We ran hybrid DFT (HSE06) on the point defect Cr_Hf in monoclinic HfO2 (charge +1, spin 1/2, about C1 symmetry, nucleus: Hf with 7 O at 2.02 to 2.25 Å, 3.1 Å from the atom with the most spin) (remark: hardly checked against measurements for such a metal; the isotropic part lacks core polarization) and found that its ¹⁷⁷Hf HFC principal value Aii (lowest in magnitude) is 29.3 MHz, its principal component of A(¹⁷⁷Hf) with the second-largest magnitude is 30.4 MHz and its ¹⁷⁷Hf HFC principal value Aii (greatest in magnitude) is 35.4 MHz.